{"formula": "neutral Br atom interacting with a neutral Tc atom in vacuum", "case": "lowest electronic state found, spin-unrestricted", "xc": "scalar-relativistic Hartree-Fock", "remark": "unlike r2SCAN's", "Nα − Nβ at R = 1.2 Å": 4, "Nα − Nβ at R = 1.3 Å": 4, "Nα − Nβ at R = 1.4 Å": 4, "Nα − Nβ at R = 1.5 Å": 4, "Nα − Nβ at R = 2 Å": 6, "Nα − Nβ at R = 2.2 Å": 6}
{"formula": "substitutional F on the O site in amorphous In-Ga-O (In:Ga = 1:1)", "case": "at an O site originally bonded to Ga at 1.84 Å, Ga at 1.86 Å, In at 2.08 Å, Fermi level at the conduction band minimum, against ½F2 and ½O2", "xc": "DFT-HSE06", "remark": "a learned potential made the glass; not checked against measurements; one site in one model", "energy required to form the defect in charge state +1 [eV]": -0.83}
{"formula": "complexation equilibrium [Cd(H2O)7]²⁺ + C2H6O7P2²⁻ ⇌ [Cd(C2H6O7P2)(H2O)4] + 3 H2O in water", "case": "ligand, in any protonation state: 1-hydroxyethane-1,1-diphosphonate", "xc": "PBE0-D3(BJ)/SMD//B3LYP-D4 with no outer waters", "remark": "the same calculation in ωB97M-V/SMD missed its lab check; the method's mean absolute error on like measurements is 8.8 log units", "log₁₀ K_bind (25 °C)": 16.1}
{"formula": "reaction CH2CHCCH2* + O* → CH2CCHCH* + OH* on the Ru(10-15) surface", "xc": "r²SCAN+rVV10//rev-vdW-DF2", "remark": "not checked against measurements", "reaction energy for separately adsorbed reactants and products [eV]": 0.02}
{"formula": "coincidence interface of NiAl(110) with bcc Ta(110)", "case": "matched at 2:3 surface cells, rotated by 0°, Ta strained by 0.1% and 0.1%", "xc": "DFT-PBEsol", "remark": "not checked against measurements; an idealized interface", "W_sep for cleavage within the NiAl, interfacial NiAl layer left on the interface [J/m^2]": 3.60}
{"formula": "gas-phase reaction GeH2Cl2 → GeH2Cl + Cl", "xc": "ωB97M-V//PBE0-D3(BJ)", "bond dissociation enthalpy (BDE) at 298 K [kJ mol⁻¹]": 396.5, "reaction free energy at 298 K and 1 bar [kJ mol⁻¹]": 355, "reaction free energy at 500 K and 1 bar [kJ mol⁻¹]": 326, "reaction free energy at 700 K and 1 bar [kJ mol⁻¹]": 298}
{"formula": "atomic Cl on H/Si(110) with a single H bonded to each top Si atom", "case": "coverage 0.80 per nm²", "xc": "rev-vdW-DF2//r²SCAN+rVV10", "remark": "not checked against measurements; a bond of the surface opens", "adsorbate binding energy Eb (more negative = stronger binding) [eV]": -1.76, "ΔE_ads relative to ½ Cl2(g) [eV]": -0.34}
{"formula": "anti-bixbyite N2Zn3", "xc": "optB88-vdW//rev-vdW-DF2", "remark": "not checked against measurements", "harmonic-phonon reaction enthalpy for formation from solid Zn and N2 gas (298 K, 1 bar) [eV atom⁻¹]": 0.001}
{"formula": "amorphous-phase In2O3", "case": "O atom (bonded to 3 In; 3.79 Å from the defect) at an O vacancy holding one H (charge -1; as H on metal; the missing O was bonded to 3 In; nearest metals In at 2.1 Å, In at 2.4 Å, In at 2.5 Å, In at 3.2 Å and In at 3.6 Å)", "xc": "DFT-r2SCAN", "remark": "not checked against measurements; a learned potential made the glass; it may ionize in a larger cell; metals trap two of the electrons, and in HSE06 such forms are almost never as stable as charge +1; includes a lasting rearrangement of the glass; without the cell's charged background, about 0.2 eV higher per unit of positive charge; with the core hole its sign may differ", "O 1s binding energy shift without final-state effects, relative to the O average in the defect-free film [eV]": -0.09, "initial-state contribution to the O 1s binding energy shift, referenced to the same atom with no defect present [eV]": -0.06}
{"formula": "w-Al0.75Sc0.25N with 4.17% As on the anion sublattice", "case": "stress-free, one quasi-random Al36Sc12N46As2 cell", "xc": "r²SCAN+rVV10", "volumetric mass density [g/cc]": 3.445, "effective polar phonon frequency (⊥ c) [cm^-1]": 595, "effective polar phonon frequency for E ∥ c [cm^-1]": 501}
{"formula": "single Pb atom on free-standing monolayer 1H-WSe2 with a single W vacancy", "xc": "HSE06+rVV10 on r²SCAN+rVV10 geometries", "remark": "the same calculation in r2SCAN+rVV10 missed its lab check", "binding energy at the global-minimum site with respect to the free atom, positive if bound [eV]": 4.14, "ETS − E_free atom for penetration through the sheet [eV]": -2.49, "energy of the lowest-energy site referenced to the adatom on the pristine sheet [eV]": -3.19, "relative energy of the pass-through transition state (zero: adatom on pristine sheet) [eV]": -1.54}
{"formula": "bimolecular gas-phase abstraction [Cu(dmap)2] + H → [Cu(CH3N(CH2)CH2CH(CH3)O)(dmap)] + H2", "case": "dmap: 1-dimethylamino-2-propoxide", "xc": "PW6B95-D3(BJ)//ωB97X-D3(BJ)", "remark": "the same calculation in ωB97M-V missed its lab check on activation energies; spin-contaminated", "298 K activation enthalpy for the singlet channel measured from the separated-reactant asymptote [kJ mol⁻¹]": 11.1}